| Compound | Space group | Case | Functional | Result |
|---|---|---|---|---|
| GaAl2P3 | Cc | - | r2SCANh, of the electrons alone, at long wavelengths | optical anisotropy Δn 0.003; index of refraction (n) 2.767 |
| Tl4SiS4 | Cc | - | HSE | enthalpy of formation -0.59 eV per atom |
| V2SnC MAX phase | P6_3/mmc | - | r²SCAN | enthalpy of formation -0.37 eV per atom |
| SnO(SeO4) | C2/c | gap: G0W0 | G₀W₀@r2SCAN | theoretical smallest direct gap from G₀W₀, neglecting the electron–hole interaction 4.60 eV |
| PaSc3Os4 | Im-3m | (211) surface | r²SCAN | vacuum work function 3.08 eV |
| CeHf3O8 | P-1 | - | r²SCAN | modulus of rigidity 68 GPa; modulus of elasticity in tension 173 GPa |
| La8Sn5Te | I-4 | - | r²SCAN | atomic volume 33.8 Å³ per atom |
| CaGeSe2(0001) surface | R-3m | - | r2SCAN+rVV10 | ionization energy 5.06 eV |
| Sr2Sn | Pnma | - | r2SCAN+rVV10 | modulus of rigidity 17 GPa; modulus of elasticity in tension 41 GPa |
| ScInTe3 | Cmc2_1 | - | r2SCAN, on the structure from HSEsol | ion-clamped dielectric constant from the r2SCAN meta-GGA 9.50 |
| calcite-type aluminum orthoborate | - | - | HSE06, without spin-orbit coupling | theoretical bandgap of the photodiode absorber 7.94 eV |
| NbOsB | Pbam | (001) surface | r²SCAN | surface energy γ 3.66 J/m2 |